First-principles data

ordered W0.5Mo0.5 [C2/m] | GGA-PBEsol | shortest W–neighbor distance in the first coordination shell 2.714 angstrom | largest W–ligand distance in the first coordination shell 2.727 angstrom
MoWTe4 [C2/m] | rev-vdW-DF2 | shortest W–neighbor distance in the first coordination shell 2.733 angstrom | largest W–ligand distance in the first coordination shell 2.737 angstrom
Ta2WC3 [C2/m] | GGA-PBEsol | shortest W–neighbor distance in the first coordination shell 2.190 angstrom | largest W–ligand distance in the first coordination shell 2.196 angstrom
TaW3Si8 [C2/m] | GGA-PBE | shortest W–neighbor distance in the first coordination shell 2.624 angstrom | largest W–ligand distance in the first coordination shell 2.665 angstrom
NbW3S7Se [Cm] | PBE+D3(BJ) | shortest W–neighbor distance in the first coordination shell 2.406 angstrom | largest W–ligand distance in the first coordination shell 2.540 angstrom
ordered W0.5Mo0.5O3 [P4cc], -0.5% isotropic strain within the (100) plane | GGA-PBEsol (remark: doubtful) | shortest W–neighbor distance in the first coordination shell 1.752 angstrom
Hf3W3C5 [Cm] | r²SCAN | shortest W–neighbor distance in the first coordination shell 2.066 angstrom | largest W–ligand distance in the first coordination shell 2.237 angstrom
ordered W0.8Mo0.2C [Cm] | r²SCAN | shortest W–neighbor distance in the first coordination shell 2.195 angstrom | largest W–ligand distance in the first coordination shell 2.204 angstrom
Hf4ZrW3C8 [Cm] | GGA-PBEsol | shortest W–neighbor distance in the first coordination shell 2.132 angstrom | largest W–ligand distance in the first coordination shell 2.364 angstrom
Bi2TiWO8 [C2] | GGA-PBE | shortest W–neighbor distance in the first coordination shell 1.846 angstrom | largest W–ligand distance in the first coordination shell 1.891 angstrom
gamma-tungsten trioxide | GGA-PBE | shortest W–neighbor distance in the first coordination shell 1.787 angstrom | largest W–ligand distance in the first coordination shell 2.148 angstrom
WMo5N6 [C2/m] | GGA-PBEsol | shortest W–neighbor distance in the first coordination shell 2.147 angstrom | largest W–ligand distance in the first coordination shell 2.151 angstrom
WMo2S6 [Cm] | PBE+D3(BJ) | shortest W–neighbor distance in the first coordination shell 2.400 angstrom | largest W–ligand distance in the first coordination shell 2.402 angstrom
ordered W0.75Mo0.25S0.5Se1.5 [Pm] | PBE+D3(BJ) | shortest W–neighbor distance in the first coordination shell 2.397 angstrom | largest W–ligand distance in the first coordination shell 2.539 angstrom
WMoSi4 [P2] | GGA-PBEsol | shortest W–neighbor distance in the first coordination shell 2.570 angstrom | largest W–ligand distance in the first coordination shell 2.666 angstrom
WGeSi [Cm] | DFT-LDA | shortest W–neighbor distance in the first coordination shell 2.549 angstrom | largest W–ligand distance in the first coordination shell 2.727 angstrom
W3MoTe8 [Pm] | PBE+D3(BJ) | shortest W–neighbor distance in the first coordination shell 2.713 angstrom | largest W–ligand distance in the first coordination shell 2.853 angstrom
W3Ge2Si4 [Cm] | r²SCAN | shortest W–neighbor distance in the first coordination shell 2.574 angstrom | largest W–ligand distance in the first coordination shell 2.709 angstrom
CuGaW2O8 [P2] | GGA-PBEsol | shortest W–neighbor distance in the first coordination shell 1.812 angstrom | largest W–ligand distance in the first coordination shell 2.043 angstrom